| crystal | space group | method | result |
|---|---|---|---|
| La5GaBi2 | Pbam | r2SCAN+rVV10 | theoretical band gap 0.00 eV |
| Pt4 Sc5 Si6 | Immm | r2SCAN | mean Bader basin volume (Sc) 10.9 Å³; mean Bader basin volume (Pt) 23.7 Å³; mean Bader basin volume (Si) 16.5 Å³ |
| La2 Sc1 Y3 | C2/c | r2SCAN | nearest neighbours (Y–Sc) 3.25 Å; nearest neighbours (La–La) 3.48 Å |
| Zr3Pt2Ga4 | C2/m | r2SCAN | reflectance (450 nm) 51 %; reflectance (550 nm) 51 %; reflectance (633 nm) 53 %; reflectance (650 nm) 54 % |